DFT results

r2SCAN gives B1 VC a density of states within about 0.2 eV of the Fermi level of 0.547 states/eV per atom and a mean Fermi velocity of 4.818 10⁵ m/s.
PBEsol predicts that RhCo (R-3m, #166) (at a pressure of 1.5 GPa) has a density of states within about 0.2 eV of the Fermi level of 1.492 states/eV per atom, a mean Fermi velocity of 3.616 10⁵ m/s, a spin polarisation near the Fermi level of -19.00 % and a largest spin moment on one atom of 1.790 μB.
PBEsol gives Li2AgTl (Fm-3m, #225) a volume of 17 Å³ per atom.
PET-OMat-S (machine-learned potential) predicts that Fe5NiO8 (R-3m, #166) ((0001) biaxial strain, ε = +0.5%) (remark: not the ground state) has an energy relative to the unstrained cell of 0.461 meV/atom and a mean in-plane stress, positive in tension of 1.338 GPa.
MACE-MPA-0 (machine-learned potential) predicts that HfNb4N5 (I4/mmm, #139) (ε = +1.5% along [001], all other strain components zero) has an energy relative to the unstrained cell of 3.345 meV/atom and a uniaxial stress, positive in tension of 6.213 GPa.
PBEsol gives InGaPSb (R3m, #160) ((0001) biaxial strain, ε = -1.5%) (remark: without LO-TO splitting) a top optical phonon of 334 cm⁻¹.
PBEsol gives EuFeTi2O6 (Fm-3m, #225) (at a pressure of 12 GPa) a net moment of 1.0 μB per atom.
rev-vdW-DF2 predicts that Pb2RuTaO6 (Pmm2, #25) has a density of 10.09 g/cm³, a mean distance to the nearest neighbour of 2.098 Å, a lattice constant a of 4.031 Å, a lattice constant b of 8.019 Å, a lattice constant c of 4.035 Å and a mean distance from the Ru site to its 5 nearest neighbours of 2.023 Å.
PBEsol gives ScCrInC (P-6m2, #187) a volume of 15 Å³ per atom.
CHGNet 0.3.0 (machine-learned potential) predicts that NaBaTiBiO6 (F-43m, #216) (at a pressure of 6 GPa) has a volume of 13 Å³ per atom.
PBE predicts that Sb2AsPO10 (C2, #5) (uniaxial strain ε = -1.5% along [001]) has a lattice constant a of 6.843 Å, a lattice constant b of 8.496 Å, a lattice constant c of 7.081 Å, a density of 4.539 g/cm³, a mean distance to the nearest neighbour of 1.719 Å and a shortest distance from As to its first shell of neighbours of 1.707 Å.
PBEsol gives CaPbZrTiO6 (Aem2) a density of 6.119 g/cm³, a mean distance to the nearest neighbour of 2.022 Å, a lattice constant a of 7.939 Å, a lattice constant b of 7.899 Å and a lattice constant c of 8.350 Å.